[DFT-PBEsol] isolated Pt adatom on Cu(110) under 1.5% biaxial compressive strain (remark: not checked against measurements): hopping diffusion barrier E_hop along the lowest-barrier direction = 0.511 eV, surface migration energy by the hopping mechanism, second easiest direction = 2.132 eV, E_a (exchange mechanism, adatom with surface atom) = 0.257 eV
[DFT-PBEsol] a single Bi adatom on Al(100) (remark: the same calculation in r2SCAN+rVV10 missed its lab check on barriers): hopping diffusion barrier E_hop along the lowest-barrier direction = 0.606 eV